## monoclinic Na$_{3}$Li$_{2}$ReO$_{6}$ (space group C2/m, monoclinic)
r2SCAN results
occupation n_5d per Re atom: 3.8
VBM-referenced center of mass of the occupied Re 5d partial DOS: -4.63 eV
occupation n_2p per O atom: 5.0
VBM-referenced center of mass of the occupied O 2p partial DOS: -1.82 eV

## RbAgMnBr6 (space group P312)
r2SCAN+U+rVV10 results
occupation n_4p per Br atom: 5.5
VBM-referenced center of mass of the occupied Br 4p partial DOS: -1.86 eV

## triclinic Bi$_{2}$Mo$_{2}$O$_{7}$(TeO$_{3}$)$_{2}$ (space group P-1, triclinic)
r2SCAN results
occupation n_5s per Te atom: 1.4
VBM-referenced center of mass of the occupied Te 5s partial DOS: -7.81 eV
occupation n_5p per Te atom: 1.9
VBM-referenced center of mass of the occupied Te 5p partial DOS: -3.93 eV
occupation n_2p per O atom: 4.9
VBM-referenced center of mass of the occupied O 2p partial DOS: -2.56 eV

## BeP2N4 (space group R-3)
r2SCAN results
occupation n_3p per P atom: 1.4
VBM-referenced center of mass of the occupied P 3p partial DOS: -7.23 eV
occupation n_2p per N atom: 4.3
VBM-referenced center of mass of the occupied N 2p partial DOS: -4.26 eV

## La2Ni5Cu12 (space group R-3m)
r2SCAN results
occupation n_5d per La atom: 2.5
centre of gravity of the occupied La 5d states with respect to the Fermi energy: -3.00 eV
occupation n_4f per La atom: 0.2
centre of gravity of the occupied La 4f states with respect to the Fermi energy: -2.20 eV
occupation n_3d per Ni atom: 8.9
centre of gravity of the occupied Ni 3d states with respect to the Fermi energy: -1.68 eV

## hexagonal YPd$_{2}$Zn$_{3}$ (space group P6/mmm, hexagonal)
r2SCAN results
occupation n_4d per Y atom: 2.2
centre of gravity of the occupied Y 4d states with respect to the Fermi energy: -2.36 eV
occupation n_4d per Pd atom: 9.5
centre of gravity of the occupied Pd 4d states with respect to the Fermi energy: -3.33 eV
occupation n_3d per Zn atom: 10
centre of gravity of the occupied Zn 3d states with respect to the Fermi energy: -7.46 eV

## tetragonal KSbBr$_{2}$F$_{4}$ (space group P4$_{2}$/m, tetragonal)
r2SCAN results
occupation n_4p per Br atom: 5.3
VBM-referenced center of mass of the occupied Br 4p partial DOS: -0.75 eV
occupation n_2p per F atom: 5.6
VBM-referenced center of mass of the occupied F 2p partial DOS: -3.33 eV

## orthorhombic Gd$_{2}$TiO$_{5}$
r2SCAN results
occupation n_5d per Gd atom: 1.1
VBM-referenced center of mass of the occupied Gd 5d partial DOS: -2.52 eV
occupation n_4f per Gd atom: 7.1
VBM-referenced center of mass of the occupied Gd 4f partial DOS: -2.14 eV
occupation n_3d per Ti atom: 2.0
VBM-referenced center of mass of the occupied Ti 3d partial DOS: -3.09 eV

## PtCu5Zn6 (space group Cmmm)
r2SCAN results
occupation n_5d per Pt atom: 9.4
centre of gravity of the occupied Pt 5d states with respect to the Fermi energy: -3.64 eV
occupation n_3d per Cu atom: 9.8
centre of gravity of the occupied Cu 3d states with respect to the Fermi energy: -3.35 eV
occupation n_3d per Zn atom: 10
centre of gravity of the occupied Zn 3d states with respect to the Fermi energy: -7.72 eV

## orthorhombic MgFeGaO$_{4}$ (space group Imma, orthorhombic)
r2SCAN+U results
occupation n_3d per Fe atom: 5.6
VBM-referenced center of mass of the occupied Fe 3d partial DOS: -5.89 eV
occupation n_4s per Ga atom: 0.5
VBM-referenced center of mass of the occupied Ga 4s partial DOS: -5.92 eV
occupation n_4p per Ga atom: 0.7
VBM-referenced center of mass of the occupied Ga 4p partial DOS: -4.09 eV

## orthorhombic SrInP (space group Pnma, orthorhombic)
r2SCAN+rVV10 results
occupation n_5s per In atom: 1.1
centre of gravity of the occupied In 5s states with respect to the Fermi energy: -6.97 eV
occupation n_5p per In atom: 2.2
occupation n_3p per P atom: 4.4
centre of gravity of the occupied P 3p states with respect to the Fermi energy: -3.04 eV

## orthorhombic Y$_{4}$C$_{2}$O (space group Imma, orthorhombic)
r2SCAN results
occupation n_4d per Y atom: 1.8
centre of gravity of the occupied Y 4d states with respect to the Fermi energy: -2.31 eV
occupation n_2p per C atom: 3.4
centre of gravity of the occupied C 2p states with respect to the Fermi energy: -1.63 eV
occupation n_2p per O atom: 5.0
centre of gravity of the occupied O 2p states with respect to the Fermi energy: -4.75 eV

## Ta2PdPt (space group Cmmm)
r2SCAN results
occupation n_5d per Ta atom: 4.0
centre of gravity of the occupied Ta 5d states with respect to the Fermi energy: -2.58 eV
occupation n_4d per Pd atom: 9.1
centre of gravity of the occupied Pd 4d states with respect to the Fermi energy: -3.97 eV
occupation n_5d per Pt atom: 8.8
centre of gravity of the occupied Pt 5d states with respect to the Fermi energy: -4.36 eV

## YRhF₇ (space group P2₁/c)
r2SCAN results
occupation n_4d per Y atom: 0.9
VBM-referenced center of mass of the occupied Y 4d partial DOS: -4.15 eV
occupation n_4d per Rh atom: 6.6
VBM-referenced center of mass of the occupied Rh 4d partial DOS: -3.27 eV
occupation n_2p per F atom: 5.5
VBM-referenced center of mass of the occupied F 2p partial DOS: -3.55 eV

## monoclinic Sm$_{2}$Ta$_{2}$O$_{7}$Cl$_{2}$ (space group C2/m, monoclinic)
r2SCAN results
occupation n_3p per Cl atom: 5.4
VBM-referenced center of mass of the occupied Cl 3p partial DOS: -1.40 eV

## cubic YMgAuGa (space group F-43m, cubic)
r2SCAN results
occupation n_4d per Y atom: 2.5
centre of gravity of the occupied Y 4d states with respect to the Fermi energy: -2.72 eV
occupation n_5d per Au atom: 9.6
centre of gravity of the occupied Au 5d states with respect to the Fermi energy: -5.05 eV
occupation n_4s per Ga atom: 1.4
centre of gravity of the occupied Ga 4s states with respect to the Fermi energy: -6.43 eV

## rhombohedral Ca$_{2}$Mg(BO$_{3}$)$_{2}$ (space group R-3m, rhombohedral)
r2SCAN results
occupation n_2p per B atom: 1.0
VBM-referenced center of mass of the occupied B 2p partial DOS: -4.84 eV
occupation n_2p per O atom: 5.2
VBM-referenced center of mass of the occupied O 2p partial DOS: -3.06 eV

## BaCoIrO6 (space group P312)
r2SCAN+U results
occupation n_5p per Ba atom: 5.9
VBM-referenced center of mass of the occupied Ba 5p partial DOS: -11.23 eV
occupation n_3d per Co atom: 7.1
VBM-referenced center of mass of the occupied Co 3d partial DOS: -2.78 eV
occupation n_5d per Ir atom: 6.0
VBM-referenced center of mass of the occupied Ir 5d partial DOS: -5.37 eV

## monoclinic Ti$_{3}$AtCl$_{7}$ (space group Cm, monoclinic)
r2SCAN+U+rVV10 results
occupation n_3d per Ti atom: 2.5
VBM-referenced center of mass of the occupied Ti 3d partial DOS: -2.53 eV
occupation n_6p per At atom: 5.1
VBM-referenced center of mass of the occupied At 6p partial DOS: -2.76 eV
occupation n_3p per Cl atom: 5.5
VBM-referenced center of mass of the occupied Cl 3p partial DOS: -4.07 eV

## orthorhombic Ce$_{2}$S$_{3}$F (space group Ibam, orthorhombic)
r2SCAN results
occupation n_5d per Ce atom: 1.6
centre of gravity of the occupied Ce 5d states with respect to the Fermi energy: -3.41 eV
occupation n_4f per Ce atom: 1.0
centre of gravity of the occupied Ce 4f states with respect to the Fermi energy: -0.97 eV
occupation n_3p per S atom: 4.5
centre of gravity of the occupied S 3p states with respect to the Fermi energy: -2.50 eV

## triclinic CuSeO$_{4}$·5H$_{2}$O (space group P-1, triclinic)
r2SCAN+U+rVV10 results
occupation n_2p per O atom: 5.0
VBM-referenced center of mass of the occupied O 2p partial DOS: -3.32 eV

## Cs3Th2PuSe6 (space group C2/m)
r2SCAN+rVV10 results
occupation n_5p per Cs atom: 6.0
centre of gravity of the occupied Cs 5p states with respect to the Fermi energy: -10.49 eV
occupation n_6d per Th atom: 2.4
occupation n_5f per Th atom: 0.5
centre of gravity of the occupied Th 5f states with respect to the Fermi energy: -3.18 eV
occupation n_6d per Pu atom: 1.8

## triclinic Ni$_{2}$PdSe$_{4}$ (space group P-1, triclinic)
r2SCAN results
occupation n_3d per Ni atom: 8.7
centre of gravity of the occupied Ni 3d states with respect to the Fermi energy: -2.16 eV
occupation n_4d per Pd atom: 8.9
centre of gravity of the occupied Pd 4d states with respect to the Fermi energy: -3.54 eV
occupation n_4p per Se atom: 4.4
centre of gravity of the occupied Se 4p states with respect to the Fermi energy: -4.00 eV

## orthorhombic MgHf$_{5}$Pd$_{6}$ (space group Immm, orthorhombic)
r2SCAN results
occupation n_5d per Hf atom: 2.9
centre of gravity of the occupied Hf 5d states with respect to the Fermi energy: -2.87 eV
occupation n_4d per Pd atom: 9.2
centre of gravity of the occupied Pd 4d states with respect to the Fermi energy: -4.03 eV

## tetragonal Sc$_{5}$Cu$_{2}$Bi (space group I4/mcm, tetragonal)
r2SCAN results
occupation n_6p per Bi atom: 4.0
centre of gravity of the occupied Bi 6p states with respect to the Fermi energy: -3.23 eV

## hexagonal CsPtO$_{3}$ (space group P6$_{3}$/mmc, hexagonal)
r2SCAN results
occupation n_5p per Cs atom: 6.0
VBM-referenced center of mass of the occupied Cs 5p partial DOS: -6.95 eV
occupation n_5d per Pt atom: 7.4
VBM-referenced center of mass of the occupied Pt 5d partial DOS: -4.30 eV
occupation n_2p per O atom: 4.8
VBM-referenced center of mass of the occupied O 2p partial DOS: -3.00 eV

## Ca3Sn2Si4O14 (space group C2/c)
r2SCAN results
occupation n_2p per O atom: 5.2
VBM-referenced center of mass of the occupied O 2p partial DOS: -4.07 eV

## monoclinic Mn$_{4}$Pd$_{5}$Au (space group C2/m, monoclinic)
r2SCAN results
occupation n_3d per Mn atom: 5.4
centre of gravity of the occupied Mn 3d states with respect to the Fermi energy: -3.40 eV
occupation n_4d per Pd atom: 9.4
centre of gravity of the occupied Pd 4d states with respect to the Fermi energy: -3.04 eV
occupation n_5d per Au atom: 9.7
centre of gravity of the occupied Au 5d states with respect to the Fermi energy: -5.06 eV

## monoclinic Zr$_{4}$Al$_{2}$S (space group C2/m, monoclinic)
r2SCAN results
occupation n_4d per Zr atom: 3.1
centre of gravity of the occupied Zr 4d states with respect to the Fermi energy: -1.74 eV
occupation n_3p per Al atom: 2.4
centre of gravity of the occupied Al 3p states with respect to the Fermi energy: -2.06 eV
occupation n_3p per S atom: 4.3
centre of gravity of the occupied S 3p states with respect to the Fermi energy: -5.88 eV

## monoclinic Na$_{2}$FeInO$_{4}$ (space group P2/m, monoclinic)
r2SCAN+U results
occupation n_3d per Fe atom: 5.6
VBM-referenced center of mass of the occupied Fe 3d partial DOS: -5.76 eV
occupation n_5s per In atom: 0.6
VBM-referenced center of mass of the occupied In 5s partial DOS: -4.76 eV
occupation n_5p per In atom: 0.7
VBM-referenced center of mass of the occupied In 5p partial DOS: -3.24 eV

## tetragonal Ca$_{2}$Ag$_{4}$Zn$_{3}$Ga (space group P-4m2, tetragonal)
r2SCAN results
occupation n_4d per Ag atom: 9.8
centre of gravity of the occupied Ag 4d states with respect to the Fermi energy: -5.25 eV
occupation n_3d per Zn atom: 10
centre of gravity of the occupied Zn 3d states with respect to the Fermi energy: -7.56 eV
occupation n_4s per Ga atom: 1.6
centre of gravity of the occupied Ga 4s states with respect to the Fermi energy: -6.17 eV

## Na5Sn2 (space group R-3m)
r2SCAN results
occupation n_5s per Sn atom: 1.6
centre of gravity of the occupied Sn 5s states with respect to the Fermi energy: -7.03 eV
occupation n_5p per Sn atom: 3.6
centre of gravity of the occupied Sn 5p states with respect to the Fermi energy: -1.69 eV